DFT results

Calculations on Zr₂As [I4/mmm, #139] (+2% strain along [001], no Poisson relaxation) with DFT-HSE06 yield a DOS near E_F (about ±0.2 eV) of 0.463 states/eV per atom, a strain energy of 5.850 meV atom⁻¹ and a uniaxial tensile stress (negative in compression) of 4.905 GPa.
Calculations on BaLaPd2P2 [P-3m1] with r2SCAN+SOC yield a DOS near E_F (about ±0.2 eV) of 0.247 states/eV per atom.
Calculations on Ni₄GeSi [P4/mmm, #123] with DFT-PBEsol (remark: doubtful) yield a DOS near E_F (about ±0.2 eV) of 0.399 states/eV per atom.
Calculations on Ti₄Fe [I4/m, #87] with DFT-HSE06 yield a DOS near E_F (about ±0.2 eV) of 0.859 states/eV per atom.
With DFT (LDA), we obtain for SrZn₂SiAs [I4mm, #107] a DOS near E_F (about ±0.2 eV) of 0.354 states/eV per atom.
Calculations on Ga₄GeBi₂Se [I4̄2m, #121] with DFT (LDA) yield a DOS near E_F (about ±0.2 eV) of 0.062 states/eV per atom.
With LDA (VWN), we obtain for MgLaAuGe₂ [I4̄m2, #119] a DOS near E_F (about ±0.2 eV) of 0.533 states/eV per atom.
With DFT-HSE06, we obtain for AgIn [P6₃/mmc, #194] a DOS near E_F (about ±0.2 eV) of 0.384 states/eV per atom and an average Fermi velocity of 11.72 10⁵ m/s.